Calculated properties

TiWC in P3m1, #156 was studied in MACE-MPA-0 (machine-learned potential), where its elastic tensor component C44 equals 85.81 GPa, its ν_VRH equals 0.315, its polycrystalline longitudinal elastic wave velocity vl equals 6.136 km/s, its transverse elastic wave velocity in the polycrystal equals 3.190 km/s and its ΘD (elastic) equals 459.4 K.
Ge3C in P-4m2 was studied in PET-OMat-S (machine-learned potential), where its elastic tensor component C44 equals 70.83 GPa, its ν_VRH equals 0.273, its empirically predicted hardness HV equals 7.402 GPa, its polycrystalline longitudinal elastic wave velocity vl equals 5.353 km/s, its transverse elastic wave velocity in the polycrystal equals 2.991 km/s and its ΘD (elastic) equals 382.4 K.
Within SevenNet-l3i5 (machine-learned potential), Hg2PCl in R3m, #160 is found to have an elastic tensor component C44 of 2.38 GPa.
BiPSeTe2 in R3m, #160 was studied in PET-OMat-S+D3(BJ) (machine-learned potential), where its elastic tensor component C44 equals 26.04 GPa.
Within PBE, gallium(III) phosphide in P63mc, #186 (on the lattice of InP) (remark: doubtful) is found to have an elastic tensor component C44 of 29.68 GPa, a ν_VRH of -0.044, a polycrystalline longitudinal elastic wave velocity vl of 4.416 km/s, a transverse elastic wave velocity in the polycrystal of 3.187 km/s and a ΘD (elastic) of 344.1 K. In experiments on unstrained GaP (F-43m), the Poisson's ratio is 0.31 (single crystal), the longitudinal speed of sound is 6.32 km/s (298 K) and the transverse speed of sound is 3.75 km/s. In experiments on unstrained GaP (zincblende, F-43m), the Debye temperature is 445 K.
rock-salt AlP in Fm-3m was studied in revPBE+D3(BJ), where its elastic tensor component C44 equals 49.13 GPa.
TaWMo3Cu in R3m, #160 was studied in EAM (force field), where its elastic tensor component C44 equals 89.26 GPa.
Within EAM (force field), PtAu in R-3m, #166 is found to have an elastic tensor component C44 of 36.83 GPa, a ν_VRH of 0.424, a polycrystalline longitudinal elastic wave velocity vl of 3.559 km/s, a transverse elastic wave velocity in the polycrystal of 1.290 km/s and a ΘD (elastic) of 173.3 K.
Within PET-OMat-S (machine-learned potential), CrCuTe2 in P4/mmm is found to have an elastic tensor component C44 of 12.02 GPa, a ν_VRH of 0.335, a polycrystalline longitudinal elastic wave velocity vl of 3.683 km/s, a transverse elastic wave velocity in the polycrystal of 1.834 km/s and a ΘD (elastic) of 218.4 K.
SiNbAlC in P-3m1, #164 was studied in PET-OMat-S (machine-learned potential), where its elastic tensor component C44 equals 4.22 GPa and its ν_VRH equals 0.392.
Within PET-MAD-S 1.6 (machine-learned potential), Hf2Nb3N5 in R-3m, #166 is found to have an elastic tensor component C44 of 159.2 GPa, a ν_VRH of 0.302, a polycrystalline longitudinal elastic wave velocity vl of 5.964 km/s, a transverse elastic wave velocity in the polycrystal of 3.175 km/s and a ΘD (elastic) of 471.9 K.
Within PET-MAD-S 1.6 (machine-learned potential), B3AlP3As in P3m1, #156 is found to have an elastic tensor component C44 of 74.55 GPa, a ν_VRH of 0.188, an empirically predicted hardness HV of 14.11 GPa, a polycrystalline longitudinal elastic wave velocity vl of 8.532 km/s, a transverse elastic wave velocity in the polycrystal of 5.288 km/s and a ΘD (elastic) of 718.3 K.
Al3PAs2 in I-4m2, #119 was studied in GFN1-xTB (tight binding), where its elastic tensor component C44 equals 41.22 GPa.
Li2NaAs in Fm-3m, #225 was studied in PBEsol, where its elastic tensor component C44 equals 38.69 GPa, its ν_VRH equals 0.183, its polycrystalline longitudinal elastic wave velocity vl equals 5.285 km/s, its transverse elastic wave velocity in the polycrystal equals 3.292 km/s and its ΘD (elastic) equals 424.9 K.
rock-salt lanthanum bismuthide (on the lattice of LaSb) was studied in PBEsol, where its elastic tensor component C44 equals 15.12 GPa.
HfNb4C2N3 in R3m, #160 was studied in PET-OMat-S (machine-learned potential), where its elastic tensor component C44 equals 162.2 GPa, its ν_VRH equals 0.293, its polycrystalline longitudinal elastic wave velocity vl equals 7.009 km/s, its transverse elastic wave velocity in the polycrystal equals 3.790 km/s and its ΘD (elastic) equals 559.4 K.
ordered In0.8Al0.2As in R3m, #160 was studied in PET-MAD-S 1.6+D3(BJ) (machine-learned potential), where its elastic tensor component C44 equals 23.50 GPa, its ν_VRH equals 0.307, its empirically predicted hardness HV equals 4.057 GPa, its polycrystalline longitudinal elastic wave velocity vl equals 4.258 km/s, its transverse elastic wave velocity in the polycrystal equals 2.247 km/s and its ΘD (elastic) equals 249.7 K.
Within PET-OMat-S (machine-learned potential), CaMoTe2Cl in I-4m2, #119 (remark: doubtful: it relaxed to a cell whose proportions differ from the given one's by over 8%) is found to have an elastic tensor component C44 of 4.65 GPa, a ν_VRH of 0.373, a polycrystalline longitudinal elastic wave velocity vl of 2.892 km/s, a transverse elastic wave velocity in the polycrystal of 1.301 km/s and a ΘD (elastic) of 138.3 K.
Within PET-OMat-S (machine-learned potential), PbC3 in P-4m2 (on the lattice of SnC3) is found to have an elastic tensor component C44 of 60.08 GPa, a ν_VRH of 0.387, a polycrystalline longitudinal elastic wave velocity vl of 5.638 km/s, a transverse elastic wave velocity in the polycrystal of 2.423 km/s and a ΘD (elastic) of 373.6 K.
Pd4GeSi3 in R3 was studied in SevenNet-l3i5 (machine-learned potential), where its elastic tensor component C44 equals 8.09 GPa.
FePtNi6 in P4/mmm, #123 was studied in EAM (force field), where its elastic tensor component C44 equals 116.5 GPa.
Within PET-OMat-S (machine-learned potential), Pt2LaZn in P4/mmm, #123 is found to have an elastic tensor component C44 of 24.96 GPa and a ν_VRH of 0.397.
Within PBEsol, SnPbSi14 in P-42m, #111 (remark: doubtful) is found to have an elastic tensor component C44 of 52.65 GPa, a ν_VRH of 0.268, a polycrystalline longitudinal elastic wave velocity vl of 6.439 km/s, a transverse elastic wave velocity in the polycrystal of 3.625 km/s and a ΘD (elastic) of 430.1 K.
Ruddlesden-Popper Ba2ZrO4 was studied in CHGNet 0.3.0 (machine-learned potential), where its elastic tensor component C44 equals 34.70 GPa, its ν_VRH equals 0.307, its polycrystalline longitudinal elastic wave velocity vl equals 5.234 km/s, its transverse elastic wave velocity in the polycrystal equals 2.760 km/s and its ΘD (elastic) equals 353.4 K.
Within SevenNet-l3i5 (machine-learned potential), BaCaRu2O6 in P4/mmm, #123 is found to have an elastic tensor component C44 of 50.82 GPa, a ν_VRH of 0.347, a polycrystalline longitudinal elastic wave velocity vl of 6.041 km/s, a transverse elastic wave velocity in the polycrystal of 2.924 km/s and a ΘD (elastic) of 419.1 K.
RuCoPdSi6 in I4mm, #107 was studied in MACE-MPA-0 (machine-learned potential), where its elastic tensor component C44 equals 56.00 GPa.
Within PET-OMat-S (machine-learned potential), TaAs in I41md is found to have an elastic tensor component C44 of 98.68 GPa.
Within EAM (force field), PdPtNi2 in R-3m, #166 is found to have an elastic tensor component C44 of 50.37 GPa, a ν_VRH of 0.357, a polycrystalline longitudinal elastic wave velocity vl of 4.325 km/s, a transverse elastic wave velocity in the polycrystal of 2.036 km/s and a ΘD (elastic) of 291.1 K.
delta-hafnium mononitride was studied in PBEsol, where its elastic tensor component C44 equals 127.0 GPa, its ν_VRH equals 0.254, its polycrystalline longitudinal elastic wave velocity vl equals 6.093 km/s, its transverse elastic wave velocity in the polycrystal equals 3.500 km/s and its ΘD (elastic) equals 515.5 K. In experiments on it, the C44 is 150 GPa (rock salt), the Poisson's ratio is 0.25 (cubic) and the Debye temperature is 421 K (B1, calorimetric, computed per mole of metal atoms only, low-temperature specific heat).
Within MACE-MPA-0 (machine-learned potential), Pb2TaSnO6 in P4/mmm is found to have an elastic tensor component C44 of 18.59 GPa, a ν_VRH of 0.335, a polycrystalline longitudinal elastic wave velocity vl of 4.150 km/s, a transverse elastic wave velocity in the polycrystal of 2.068 km/s and a ΘD (elastic) of 285.5 K.
Rb6O2ClI in P4/mmm, #123 was studied in MACE-MPA-0 (machine-learned potential), where its elastic tensor component C44 equals 9.62 GPa.
TiCrC2 in P4/mmm, #123 was studied in PET-OMat-S (machine-learned potential), where its elastic tensor component C44 equals 135.2 GPa, its ν_VRH equals 0.219, its polycrystalline longitudinal elastic wave velocity vl equals 8.739 km/s, its transverse elastic wave velocity in the polycrystal equals 5.240 km/s and its ΘD (elastic) equals 818.2 K.